First-principles data

Q: What does DFT (r2SCAN) give for tungsten–silicon divacancy in WSi$_{2}$ in I4/mmm (remark: this method missed its lab check on diffusion in compounds; uses lower magnetic states in which it wasn't relaxed; may not be converged with the cell's size)?
A: The effective defect formation energy in the stoichiometric compound at 300 °C is 3.47 eV.